Compound, System, Method, Remark, Result
reaction Mo((CH3)3CN)2(N(CH3)2)2* → Mo(CH3C(CH2)(CH3)N)((CH3)3CN)(N(CH3)2)2* + H* on Si-terminated Mo3Si(110), -, optB88-vdW//rev-vdW-DF2, the same calculation in rev-vdW-DF2 missed its lab check, activation barrier from the adsorbed reactant 1.70 eV; energy of the transition state relative to the gas-phase reactant -1.48 eV
the gas-phase insertion WOCl4 + SiH2 → WO(SiH2Cl)Cl3, -, ωB97M-V//ωB97X-D3(BJ), this method missed its lab check on transition metals' reaction enthalpies, reaction enthalpy at 298 K -252.4 kJ/mol; Gibbs energy of reaction at 100 °C and 1 bar -196.2 kJ/mol; Gibbs energy of reaction at 200 °C and 1 bar -180.5 kJ/mol; Gibbs energy of reaction at 300 °C and 1 bar -164.8 kJ/mol; Gibbs energy of reaction at 400 °C and 1 bar -149.2 kJ/mol
hexagonal GaN, "Pb-on-Ga substitution, net spin moment: 0 μB for charge +1, 1 μB for charge 0", HISS, -, mass-weighted displacement ΔQ between the charge states (+1/0) 1.16 amu^½ Å; largest displacement of an atom between the charge states (+1/0) 0.15 Å
the gas-phase reaction TaI5 + H2S → TaI4(SH) + HI, -, transition-state theory on r2SCAN-D4//PBE0-D3(BJ), not checked against measurements; the barrier from the reactants' complex may be much higher, log10 of the rate per molecule in s⁻¹ under 100 Pa of the co-reactant (200 °C) 0.5; log10 of the rate per molecule in s⁻¹ under 100 Pa of the co-reactant (300 °C) 0.8; log10 of the rate per molecule in s⁻¹ under 100 Pa of the co-reactant (400 °C) 1.0
wet-etch step in which aqueous HF2⁻ breaks the Si-O bond of the SiO2 cluster model Si(OH)2F-OSi(OH)3, "extra explicit waters: 3, etchant: 1 M, mechanism: associative", ωB97M-V/SMD//B3LYP-D4, "this method missed its lab check; in ωB97M-V/SMD it lies below a neighboring minimum, so is no barrier from that side", "Gibbs energy of the second transition state relative to the separated reactants (H transfer, 25 °C) 14.6 kJ/mol"
single gas-phase pair of neutral Si and Ir atoms, "pair energy minus the sum of the isolated-atom energies, lowest state found", scalar-relativistic Hartree-Fock, not checked against measurements, interaction energy (0.25 Å apart) 10042.4 eV; interaction energy (0.3 Å apart) 6416.8 eV; interaction energy (0.35 Å apart) 4309.8 eV; interaction energy (0.4 Å apart) 3001.6 eV; interaction energy (0.45 Å apart) 2132.3 eV; interaction energy (0.5 Å apart) 1538.7 eV
porous organosilica glass (SiCOH) with Me/Si = 2/3 (simulation cell: Si27C18O45H54), "reaction Si-O + H2 → Si-H + H-O of one molecule with one Si-O bond, for cleavage of one 1.64 Å bond chosen for its low transition- and final-state energies, with attack on Si bound to 3 O and 1 C, the leaving O bridging 2 Si at 128°", r2SCAN+rVV10, the glass is a bond-switching model, zero-point correction to the energy of the molecule beside the bond before it reacts (relative to the free gas and the empty glass) 0.09 eV; zero-point correction to the transition-state energy (relative to the free gas and the empty glass) 0.11 eV; zero-point correction to the reaction energy (from the free gas and the empty glass) 0.23 eV
"AlN(0001), with NH2 on three in four of the top Al atoms and NH3 on the rest, carrying the product of N-H* + Ru(EtCp)2 → N-Ru(EtCp)* + EtCpH", "reaction Ru(EtCp)* + H2 → RuH* + EtCpH, surface cell area 1.00 nm², p = 10 Pa", transition-state theory on rev-vdW-DF2//r2SCAN+rVV10, not checked against measurements; a higher saddle may lie on the way; the polar slab has an unscreened field; the precursor's own reaction is doubtful; the reference surface relaxed to a lower form, "Arrhenius activation energy of the reaction from the adsorbed state (250 °C) 1.39 eV; log10 of the rate constant of the reaction from the adsorbed state in s⁻¹ (250 °C) -3.6; log10 of the reverse rate constant in s⁻¹ (250 °C) 10.8; log10 of the forward rate per site in s⁻¹, ignoring the reverse reaction (250 °C) -10.9"
Hacac adsorbed on Al/Ir-terminated IrAl(110), Hacac: acetylacetone (enol), r2SCAN+rVV10//rev-vdW-DF2, the same calculation in rev-vdW-DF2 missed its lab check, "adsorption energy (negative if bound) -1.77 eV; formation energy (against CH4(g), H2O(g) and H2(g)) 4.25 eV"
beta-Si3N4, "N on the Si site, net magnetization 1 μB (q = 0), 0 μB (q = -1), metastable geometry for q = 0", HISS, "such barriers missed their lab check, and real ones can be far lower", Marcus capture barrier (hole capture at charge -1) 0.39 eV
face-centred cubic Ir(111) / N / face-centred cubic Ir(111) stack with N at 6.9 × 10¹⁴ cm⁻², "from bottom to top, no twist between close-packed directions, aligned leads", LAK + Landauer transport, the same calculation in r2SCAN missed its lab check on sharp joins of pure metals; an idealized interface, specific resistance 0.681 fΩ m²; mean electron reflection probability 55.9 %; Landauer conductance per area 0.8207 ×10¹⁵ S/m²
displacement of 3 H2O from aqueous [Ru(H2O)6]³⁺ by one C4H13N3 to form [Ru(C4H13N3)(H2O)3]³⁺, "ligand, in any protonation state: diethylenetriamine", LC-ωPBE-D3(BJ)/SMD//B3LYP-D4 with no outer waters, the same calculation in ωB97M-V/SMD missed its lab check; the method's mean absolute error on like measurements is 8.8 log units, log10 of the binding constant at 25 °C 46.9